First-principles data

Formula	Symmetry	Functional	Remark	net spin moment [Bohr magnetons per atom]	experiment
KCoF4	P21/m	r2SCAN+U	-	0.0	-
orthorhombic Ca2ZrO4 (calcium zirconium oxide)	Pbam, orthorhombic	r2SCAN	-	0.0	-
orthorhombic RbMn4AsSe3	Amm2, orthorhombic	r2SCAN+rVV10	-	0.0	-
L12-ordered Fe3Pt	-	r2SCAN	-	2.3	saturation moment per atom = 2.2 μB (Cu3Au (L1_2) type, ordered, extrapolated to 0 K, magnetization)
AlHfTaO6	Fdd2	PBE	-	0.0	-
rhombohedral NaInS2 (sodium indium sulfide)	R-3m, rhombohedral	r2SCAN	-	0.0	-
rhombohedral SrCoGe2O6	R3, rhombohedral	r2SCAN+U	the magnetic order is undecided	0.3	-
tetragonal BaMn4SiSb2	P4/mmm, tetragonal	r2SCAN	-	0.0	-